DFT results

film of Zr₃AlN(001) on monoclinic ZrO₂(110)
functional: r2SCAN+rVV10
remark: this method failed a lab check: work of separation
interfacial work of separation: 2.10 J/m²

film of HfRu(110) on ZnSb₂O₆(100)
functional: r2SCAN+rVV10
remark: this method failed a lab check: work of separation
interfacial work of separation: 4.71 J/m²

film of BaMoO₃(100) on SrHfO₃(010)
functional: r2SCAN+rVV10
remark: this method failed a lab check: work of separation
interfacial work of separation: 3.04 J/m²

W(110)/Mo₂N(101) (anti-anatase structure) interface
functional: r2SCAN+rVV10
interfacial work of separation: 4.76 J/m²
work of adhesion W_ad (at most 2γ_metal): 4.76 J/m²
contact angle: 77.5 deg
separation between the metal and substrate slabs: 1.39 Å

film of CrO₂(110) on Ag(110), coincidence cell 2
functional: r2SCAN+rVV10
interfacial work of separation: 1.67 J/m²
shortest interatomic distance across the interface: 2.38 Å
ΔΦ (CrO₂ relative to Ag): 1.79 eV

Fm-3m MgO(100) on R-3m NaRhO2(10-11)
functional: r2SCAN+rVV10
interfacial work of separation: 0.903 J/m²
shortest interatomic distance across the interface: 2.00 Å
interface dipole potential step ΔV: 0.106 eV

film of SrO(100) on KHoS₂(10-11)
functional: r2SCAN+rVV10
interfacial work of separation: 0.343 J/m²
shortest interatomic distance across the interface: 2.56 Å
interface dipole potential step ΔV: 0.355 eV

film of hexagonal ZnS(10-10) [4H polytype] on Cu₂CdGeS₄(010)
functional: r2SCAN+rVV10
interfacial work of separation: 0.554 J/m²
shortest interatomic distance across the interface: 2.30 Å
interface dipole potential step ΔV: 0.259 eV

P42/mnm MgH2(101) on P-3m1 MgO2H2(0001)
functional: r2SCAN+rVV10
interfacial work of separation: 0.285 J/m²
shortest interatomic distance across the interface: 1.66 Å
interface dipole potential step ΔV: 0.613 eV

film of Pd₂B(010) on SnO₂(100)
functional: r2SCAN+rVV10
remark: this method failed a lab check: work of separation
interfacial work of separation: 2.73 J/m²

Fm-3m SrCl2(110) on P42/mnm SnO2(110)
functional: r2SCAN+rVV10
interfacial work of separation: 0.883 J/m²
shortest interatomic distance across the interface: 2.40 Å
interface dipole potential step ΔV: -1.80 eV

film of KMgF₃(110) on LaGaO₃(100)
functional: r2SCAN+rVV10
interfacial work of separation: 2.18 J/m²
shortest interatomic distance across the interface: 2.00 Å
interface dipole potential step ΔV: 0.00907 eV